DFT results

MgHgSe2 (P3m1, #156) (temperature: 300 K) was studied in r2SCAN+rVV10, where its median speed (heat carriers along the best direction) equals 1.5 km/s and its median lifetime (heat carriers along the best direction) equals 4.6 ps. RbMgScCl6 (P-31c, #163) (temperature: 300 K) was studied in r2SCAN+rVV10, where its median speed (heat carriers along the best direction) equals 1.6 km/s and its median lifetime (heat carriers along the best direction) equals 2.5 ps. Within r²SCAN, In5S5Br (Pmn2_1, #31) (temperature: 300 K) is found to have a median speed (heat carriers along the worst direction) of 1.0 km/s and a median lifetime (heat carriers along the worst direction) of 7.4 ps. Rb2PbTh2Te6 (C2/m, #12) (temperature: 300 K) was studied in r2SCAN+rVV10, where its median speed (heat carriers along the best direction) equals 1.1 km/s and its median lifetime (heat carriers along the best direction) equals 15 ps.